Computed values

Q: What does hybrid DFT (HSE06) give for In6AlGaTe7S (space group Cm, monoclinic)?
A: The calculated band gap is 0.4 eV.

Task: estimate the HSEsol result for a nanosheet of In3GaSe4 (space group Pm, monoclinic) (1 layer).
Answer: calculated band gap 2.4 eV

Task: estimate the r2SCAN+rVV10 result for a (111)-oriented Pt3Hg surface (space group Pm-3m, cubic) (9.3 Å film).
Answer: calculated band gap 0.0 eV

Q: What does HSE06@PBE give for HfSnSiGeO8 (space group Imm2, orthorhombic)?
A: The calculated band gap is 3.8 eV.

Q: What does hybrid DFT (HSE06) give for B2Te5 (space group I4/m, tetragonal)?
A: The calculated band gap is 1.3 eV.

Q: What does PBE+D3 give for a (010)-oriented Cd4S3Se surface (space group Cm, monoclinic) (8.5 Å film)?
A: The calculated band gap is 2.0 eV.

As measured, bulk Bi2Se3 (phase not stated) has a band gap of 0.3 eV (direct).
Q: What does hybrid DFT (HSE06) give for the (100) surface of Bi2Se3 (space group Pnma) (11.6 Å film)?
A: The calculated band gap is 1.5 eV.

Q: What does PBE0@PBE give for the (11-20) surface of ZnSiN2 (zinc silicon nitride) (space group P3m1, trigonal) (4.6 Å film)?
A: The calculated band gap is 3.2 eV.